DFT results

crystal & space group & system & functional & remark & result \\
\hline
CuC3NH4I & - & neutral hydrogen vacancy defect (VH) (site 4 of 4) in a sheet, 40-site supercell & r²SCAN & - & ionization energy 4.59 eV \\
HgTl (110) & Pm-3m & 5.3-Å-thick slab & HSE03+SOC & - & computed band gap 0.00 eV \\
Ag2Al2Se3S & C2 & - & WC & doubtful & hole mass (harmonic mean over directions) 0.465 m_e \\
TiCrIrZn (110) & F-43m & 8.5-Å-thick slab & LDA & - & density of states within about 0.2 eV of the Fermi level 0.817 states/eV per atom; spin polarisation near the Fermi level -14.17 %; largest spin moment on one atom 2.978 μB \\
Ni2As & Fm-3m & - & MS-PBEl & - & density of states within about 0.4 eV of the Fermi level 0.814 states/eV per atom \\
Zn3Ga2Se6 & R3 & In substituting for Zn, 1 in 9 & GGA-PBEsol & - & substitution energy 1.39 eV \\
Zr4SnPN2 & P-6m2 & - & GGA-PBEsol & - & formation energy -1.46 eV per atom \\
RbK2BiI6 & R3 & Sr substituting for K (site 1 of 2), 1 in 8 & GGA-PBEsol & - & substitution energy -0.19 eV \\
Ti3Cr2C2N3 & R-3m & neutral Cr vacancy, 40-atom cell & PBEsol+DMFT & - & largest lasting moment of a d shell in the paramagnet 2.278 μB; largest instantaneous moment of a d shell 2.737 μB \\
VMo & Fd-3m & - & PET-OMat-S (machine-learned potential) & - & volume 14.6 Å³ per atom \\
HfH2Se2 & P-1 & - & HSE06 & - & computed widest gap near the Fermi level 1.377 eV; computed gap between filled and empty levels 1.377 eV \\
Ca2RuH6 (111) & Fm-3m & 16.4-Å-thick slab & GGA-PBEsol & - & ionization energy 4.02 eV \\